{"compound": "stannite copper zinc germanium sulfide", "space_group": "I-42m, no. 121", "system": "Fe(Ge), site fraction 1/4", "method": "PBEsol", "energy of substitution [eV]": 0.55}
{"compound": "K2CdGeSe4", "space_group": "I-42m", "system": "(100) surface, 4.0 Å film", "method": "HSE06", "nearest-neighbor distance averaged over all atoms [Å]": 2.671, "film thickness measured between the outermost atomic centers [Å]": 2.467, "min. internuclear distance [Å]": 2.389}
{"compound": "SrTl", "system": "thin film exposing the (110) face, ~8 Å thick, outermost Sr replaced by Mg", "method": "r2SCAN", "remark": "doubtful", "average DOS within approximately ±0.2 eV of the Fermi level [states/eV per atom]": 0.679}
{"compound": "Ir4As4Te3Se", "space_group": "R3", "method": "SCAN0", "median energy of optical excitations [eV]": 5.476}